DFT results

- amorphous InGaZnO4, O atom (bonded to 2 In, 1 Ga and 1 Zn; 3.01 Å from the defect) at an O vacancy holding one H (charge -1; as H on metal; the missing O was bonded to 3 In and 1 Ga; nearest metals In at 2.1 Å, In at 2.3 Å, Ga at 2.4 Å, In at 2.6 Å and Ga at 3.7 Å): r²SCAN (remark: not checked against measurements; a learned potential made the glass; metals trap two of the electrons, and in HSE06 such forms are almost never as stable as charge +1; without the cell's charged background, about 0.2 eV higher per unit of positive charge; with the core hole its sign may differ) initial-state O 1s binding-energy shift (relative to its element's mean in the defect-free film) 0.46 eV, initial-state O 1s binding-energy shift (relative to the same atom without the defect) 0.08 eV